First-principles data

GeAs2Te4 in R-3m, Re substituting for Ge, 1 in 4 by DFT-HSE06 (remark: doubtful: the moment doesn't fit the electron count, so bands are partly filled on this k-mesh) -> calculated widest gap in the density of states around EF 0.286 eV, calculated highest occupied to lowest unoccupied eigenvalue gap 0.000 eV, total magnetization of the cell 1.5 μ_B, maximum site-projected spin moment 1.492 μ_B
rhombohedral MgCd4Te5 in R3m, rhombohedral by HISS -> calculated widest gap in the density of states around EF 2.114 eV, calculated highest occupied to lowest unoccupied eigenvalue gap 2.114 eV
monoclinic Cd2Zn2Se3Te in Pm, monoclinic by CAM-B3LYP -> calculated widest gap in the density of states around EF 4.034 eV, calculated highest occupied to lowest unoccupied eigenvalue gap 4.034 eV
monoclinic MgZn5O6 in C2/m, monoclinic, neutral Mg antisite on the Zn site (site 3 of 3), 36-atom simulation cell by TM -> calculated widest gap in the density of states around EF 1.441 eV, calculated highest occupied to lowest unoccupied eigenvalue gap 1.441 eV
trigonal Pb2SnSe2Te in P-3m1, trigonal, neutral vacancy on the Pb sublattice, 24-atom simulation cell by DD-RSH-CAM -> calculated widest gap in the density of states around EF 0.287 eV, calculated highest occupied to lowest unoccupied eigenvalue gap 0.287 eV
triclinic CdHgZn2Se4 in P1, triclinic, neutral vacancy on the Hg sublattice, 32-atom simulation cell by DFT-HSE06 (remark: doubtful: the moment doesn't fit the electron count, so bands are partly filled on this k-mesh) -> calculated widest gap in the density of states around EF 1.114 eV, calculated highest occupied to lowest unoccupied eigenvalue gap 0.000 eV, total magnetization of the cell 1.25 μ_B, maximum site-projected spin moment 0.234 μ_B
Pb6S5Te in P-3m1, neutral Pb vacancy (site 2 of 3), 36-atom cell by DFT-PBEsol -> calculated widest gap in the density of states around EF 0.509 eV, calculated highest occupied to lowest unoccupied eigenvalue gap 0.000 eV
GaAl5As3Sb3 in Cm, neutral Ga-on-Al antisite (site 2 of 5), 24-atom cell by DFT-PBEsol (remark: doubtful: it relaxed to a cell whose proportions differ from the given one's by over 8%) -> calculated widest gap in the density of states around EF 0.516 eV, calculated highest occupied to lowest unoccupied eigenvalue gap 0.516 eV
rhombohedral ZnReF6 in R-3, rhombohedral, O-for-F substitution, dopant: O, 4.17% by TM (remark: doubtful: the run may have ended in a false, metastable or unconverged electronic or spin state) -> calculated widest gap in the density of states around EF 0.725 eV, calculated highest occupied to lowest unoccupied eigenvalue gap 0.515 eV
Sr7H12Br2 in P-6, neutral Br vacancy (15-fold site), 63-atom cell by DD-r2SCANH -> calculated widest gap in the density of states around EF 2.741 eV, calculated highest occupied to lowest unoccupied eigenvalue gap 2.055 eV, total magnetization of the cell 1 μ_B, maximum site-projected spin moment 0.013 μ_B
tetragonal LiCd2AlSe4 in I-4, tetragonal by DFT-HSE06 -> calculated widest gap in the density of states around EF 2.692 eV, calculated highest occupied to lowest unoccupied eigenvalue gap 2.692 eV
rhombohedral PbCd5Se6 in R3, rhombohedral, neutral vacancy on the Cd sublattice (site 2 of 3), 24-atom simulation cell by DSH+SOC -> calculated widest gap in the density of states around EF 1.266 eV, calculated highest occupied to lowest unoccupied eigenvalue gap 1.266 eV